DFT results

crystal  case  theory  remark  binding energy Eb of the hafnium 4f7/2 level with respect to the vacuum level of the surface without adsorbates (calibrated to one measured line) [eV]
hydroxylated monoclinic HfO₂(1̄11) surface (2.3 terminal OH/nm², 2.3 bridging OH/nm²)  surface Hf atom (bonded to 6 O, and to N of the adsorbate; 1.5 Å below the adsorbate-free surface's top heavy atom; one of 2 alike) beside intact adsorbed SiH2(NEt2)2, surface concentration Γ = 0.57 nm⁻²  HSE06 ΔSCF on r²SCAN+rVV10 geometries  its lab check passed, but had no case like this; its calibration, in a metal, may not carry over; less sure for a transition metal in a compound  21.34